compound & space group & system & theory & remark & result \\
\hline
the reaction CH3CH2I* → C2H5* + I* on Ru(0001) precovered with 1.3 dmbd per nm² & - & 1.59 nm² cell, dmbd: 2,3-dimethylbutadiene & rev-vdW-DF2 & further bonds break past the saddle & C-I distance in the transition state (breaking bond) 2.71 Å; magnitude of the transition state's imaginary frequency (rigid slab) 80 cm-1; net Bader charge on the adsorbate in the transition state -0.11 e; zero-point correction to the forward barrier -0.09 eV \\
(100) silicon with a 2×1 dimer reconstruction and every dimer atom singly H-terminated & - & etch step (*Si)2(*SiH)CH + F2(g) → (*Si)(*SiH)CHF + *SiF (F2 breaking the C-Si back bond; C in place of the reacting Si atom), computational cell spanning 1.18 nm² in the surface plane & RPBE//r2SCAN+rVV10 & not checked against measurements & reaction energy (from the separated reactants to the product) -4.11 eV; reaction energy (from the separated reactants to the product, at the best site found) -4.32 eV \\
glassy SnO$_{2}$ & - & reaction Sn-O + NH3 → Sn-NH2 + H-O of one molecule with one Sn-O bond, product state at one 2.01 Å bond chosen for a low-energy transition state, attacked Sn bonded to 6 O, leaving O bonded to 3 Sn at 132° and 138° to that bond & r2SCAN+rVV10 & a learned potential made the glass; other bonds change too; the attacked bond doesn't fully break & Bader charge of the attacked Sn 2.58 e; Bader charge of the leaving O -1.29 e; Bader charge of the molecule's N -1.37 e; Bader charge of the transferred H 0.65 e \\
Ru-Al compound Ru$_{2}$Al$_{3}$ & I4/mmm, no. 139 & vacancy-mediated indium diffusion, Ru-site species + V_Ru pair, chemical-potential range cut off by elemental precipitation or spontaneous vacancies, stability against other compounds not imposed & DFT-r2SCAN & this method missed its lab check; an upper bound; diffusion in real samples may be far faster & activation energy of diffusion with equilibrium vacancies (Ru-rich) 5.68 eV; activation energy of diffusion with equilibrium vacancies (Al-rich) 3.76 eV \\
Si$_{2}$H$_{6}$ on Si-terminated TaSi$_{2}$(10$\bar{1}$2) with a preadsorbed CH$_{3}$ density of 7.9 × 10¹⁴ cm⁻² & - & 1.53 nm² of surface per periodic cell & RPBE//rev-vdW-DF2 & the same calculation in rev-vdW-DF2 missed its lab check on clean surfaces; the surface itself rearranges; an adsorbed state may be short-lived; it may split as it lands; the layer has a lower arrangement that the search missed & adsorption energy (negative if bound) 0.22 eV \\
insertion reaction TiBr$_{4}$ + GeH$_{2}$ → Ti(GeH$_{2}$Br)Br$_{3}$ in the gas phase & - & - & ωB97X-D3(BJ) & - & Ti-Br distance (reacting bond in the first reactant) 2.30 Å; Ti-Br Mayer bond order (reacting bond in the first reactant) 1.24; Hirshfeld charge on the Ti in the first reactant 0.30 e \\
C_i near the interface of nitrided SiO$_{2}$ with polar-face 4H-SiC & - & 0.6 Å into the amorphous SiO2 from interface 2, the C face, (000-1), of 4H-SiC against nitrided SiO2, bonded to 1 C + 1 O at charge +2, bonded to 1 C + 1 O + 1 Si at charge -2 & DFT-HSE06 & one site in one model; one charge is only metastable; includes a wider rearrangement of the stack; the defect moves or rebonds away from this site; this method missed its lab check & transition level above valence band of amorphous SiO2 (-1/-2) 6.53 eV; transition level below conduction band of amorphous SiO2 (-1/-2) 0.95 eV \\
aminated monoclinic HfO2(001), with 3.8 bridging NH2 and 3.8 bridging OH per nm² & - & loss peak (mostly the bend of OH bonded to two Hf) in the infrared difference spectrum (after less before, reacting groups only, field normal to the surface, 20 cm-1 line width) of the step N-H* + HfCl4 → N-HfCl3* + HCl, 1.1 nm² cell & r2SCAN+rVV10 & such values missed their lab check in r2SCAN+rVV10; the product may have lower forms & harmonic wavenumber 1212 cm-1 \\
gas-phase dissociative electron attachment e⁻ + YPhCl2 → YCl2 + Ph⁻ & - & - & B2GP-PLYP-D3(BJ)//ωB97X-D3(BJ) & not checked against measurements & thermochemical threshold energy at 0 K 2.40 eV \\
gaseous Cu(acac)(PF3) & - & name: (acetylacetonato)(trifluorophosphine)copper & G0W0@ωB97X-D3(BJ)//ωB97X-D3(BJ) & not checked against measurements & binding energy of occupied level 13 (counted from the highest, with levels of like energy grouped) 14.2 eV; binding energy of occupied level 14 (counted from the highest, with levels of like energy grouped) 14.4 eV; binding energy of occupied level 15 (counted from the highest, with levels of like energy grouped) 14.9 eV; binding energy of occupied level 16 (counted from the highest, with levels of like energy grouped) 16.0 eV; binding energy of occupied level 17 (counted from the highest, with levels of like energy grouped) 16.2 eV; binding energy of occupied level 18 (counted from the highest, with levels of like energy grouped) 16.3 eV \\
RhF$_{6}$* dissociation to RhF$_{5}$* + F* on C$_{2}$H$_{5}$/Rh(111) with 5.0 C$_{2}$H$_{5}$ species/nm² & - & 1.01 nm² of surface per periodic cell & harmonic transition-state theory on RPBE//rev-vdW-DF2 & any barrier to entering the layer is left out; may be too fast, as any rise to the separated fragments isn't counted & log10 of the reaction probability per collision from the gas (300 °C, if the layer doesn't block it) 0.0 \\
amorphous Ti$_{35}$Al$_{15}$N$_{50}$ with one added Zr atom & - & seeded in the largest open-volume sites and relaxed, site-averaged & DFT-r2SCAN & a learned potential made the glass & Bader charge of Zr (at rest) 2.02 e; Bader volume of Zr (at rest) 12.5 Å³; magnetic moment of Zr (at rest) 0 μB; distance from Zr to its nearest atom (at rest) 2.14 Å \\
Q³ α-cristobalite SiO$_{2}$(101) surface (4.9 SiOH nm⁻²) & - & band of the Hf-H stretch of HfH bonded to two Cl and two O (one mode per cell) at the reacting site after the step O-HfCl3* + H2 → O-HfHCl2* + HCl (earlier: HfCl4 binds at O-H and loses Cl as HCl), cell covering 1.6 square nanometres & r2SCAN+rVV10 & such values missed their lab check in r2SCAN+rVV10; the product may have lower forms & harmonic wavenumber 1680 cm-1; anharmonic wavenumber (Morse estimate) 1628 cm-1; harmonic wavenumber with D in place of H 1194 cm-1 \\
monoclinic ZrO$_{2}$ & - & native zirconium interstitial ($\mathrm{Zr_{i}}$), spin state with total moment 1 μB for defect charge +1 and 0 μB for defect charge 0 & DFT-r2SCAN & the host also self-traps holes; such energies were too low in their lab check & vertical emission energy if radiative (hole capture at charge 0) 3.12 eV \\
amorphous In-Zn-O with In:Zn = 5:1 & - & O atom (neighbours In at 2.10 Å (which has 5 O), In at 2.17 Å (5 O), In at 2.27 Å (6 O), In at 2.34 Å (5 O); 2.79 Å from the defect) at an O vacancy with one H 3.6 Å away (charge 0; as H on metal; the missing O was bonded to 4 In; the metals nearest to the vacant site are In at 2.0 Å, In at 2.2 Å, In at 2.4 Å, In at 2.5 Å and In at 3.5 Å) & HSE06 on r2SCAN geometries & not checked against measurements; a learned potential made the glass; it may ionize in a larger cell; this form is never the stable one in HSE06 & isotropic ¹⁷O hyperfine coupling -42.8 MHz; principal ¹⁷O hyperfine value (smallest in size) -35.7 MHz; principal ¹⁷O hyperfine value (middle in size) -35.9 MHz; principal ¹⁷O hyperfine value (largest in size) -56.8 MHz \\
wurtzite AlN & P63mc & Be on Al's site next to Li on Al's site, charge -1, spin 1, about C1 symmetry, nucleus: Al with 4 N at 1.88 to 1.89 Å, 1.89 Å from the atom with the most spin & DFT-HSE06 & - & quadrupole coupling eQVzz/h of ²⁷Al -2.67 MHz; field-gradient asymmetry η 0.46; net spin on the atom (in its Voronoi cell) 0.001 electrons; net s spin on the atom (in its PAW sphere) -0.003 electrons; net p spin on the atom (in its PAW sphere) -0.005 electrons; net d spin on the atom (in its PAW sphere) 0.005 electrons \\
non-crystalline Ga$_{2}$O$_{3}$ & - & O atom (bonded to 3 Ga at 1.82 to 1.95 Å), defect-free quenched configuration #5 & DFT-r2SCAN & such values missed their lab check; a learned potential made the glass & quadrupole coupling C_Q of ¹⁷O 6.53 MHz; field-gradient asymmetry η 0.30 \\
gaseous WF5(SMe) & - & name: pentafluoro(methanethiolato)tungsten & G0W0@ωB97X-D3(BJ)//ωB97X-D3(BJ) & not checked against measurements & binding energy of occupied level 19 (counted from the highest, with levels of like energy grouped) 25.2 eV; binding energy of occupied level 20 (counted from the highest, with levels of like energy grouped) 36.4 eV; binding energy of occupied level 21 (counted from the highest, with levels of like energy grouped) 37.4 eV \\
the reaction IrCp(CO)2* → Ir(cyclo[CCHCHCHCH])(CO)2* + H* on Ir(111) precovered with 5.0 O per nm² & - & 1.61 nm² cell & harmonic transition-state theory on RPBE//rev-vdW-DF2 & may be too fast, as any rise to the separated fragments isn't counted & log10 of the reaction probability per collision from the gas (300 °C, if the layer doesn't block it) -6.2 \\
B-Nb2O5 & C2/c & interstitial Fe, with the pure elements as reservoirs & DFT-HSE06 & a lower state may be missing; an unsure finite-size correction; a hybrid suits this metal reservoir poorly; not checked against measurements & formation energy with Fermi level at valence band top (charge +6) -11.55 eV \\
W(110) precovered with 0.5 ML O in threefold hollow sites (2×1), with 7.1 Cl/nm² then adsorbed & - & reaction Cl(g) → Cl(surface), simulation cell with a 1.13 nm² cross-section parallel to the surface & RPBE//r2SCAN+rVV10 & r2SCAN+rVV10 missed its lab check; a rebuilt layer, which a real surface needn't reach & mean reaction energy (from zero up to this coverage) -2.59 eV \\
oxygen vacancy (V_O) in the vicinity of the GeO$_{2}$/Ge(111) interface & - & within a-GeO$_{2}$, 3.6 Å beyond interface 1, first shell of 2 Ge & DFT-HSE06 & one site in one model; this method missed its lab check & isotropic Ge-73 hyperfine coupling of the atom with the most spin (charge state -1) -552.0 MHz \\
aluminum antimonide AlSb & - & substitutional hafnium on the aluminum site ($\mathrm{Hf_{Al}}$), q = +1, n$_{def}$ = 1 × 10²⁰ cm⁻³, no scattering by free carriers & r2SCAN + T-matrix and Boltzmann transport & this method missed its lab check on dopants that give free carriers & mean phonon-defect scattering rate from the mass change alone (0.5 THz) 0.12 ns⁻¹; mean phonon-defect scattering rate from the mass change alone (1 THz) 4.2 ns⁻¹; mean phonon-defect scattering rate from the mass change alone (1.5 THz) 96 ns⁻¹; mean phonon-defect scattering rate from the mass change alone (2 THz) 44 ns⁻¹; mean phonon-defect scattering rate from the mass change alone (3 THz) 26 ns⁻¹ \\
amorphous In-Zn oxide (In:Zn = 1:3) & - & O atom (neighbours Zn at 1.94 Å (which has 4 O), Zn at 1.96 Å (4 O), Zn at 2.01 Å (4 O), Zn at 2.01 Å (3 O); 2.4 Å from the defect) at an O vacancy (charge 0; the missing O was bonded to 2 In and 1 Zn; nearest metals Zn at 1.2 Å, In at 1.9 Å, In at 2.1 Å, Zn at 3.2 Å and Zn at 3.4 Å) & LAK ΔSCF on r2SCAN geometries & not checked against measurements; a learned potential made the glass & core-level O 1s binding-energy shift (relative to its element's mean in the defect-free film) 0.17 eV \\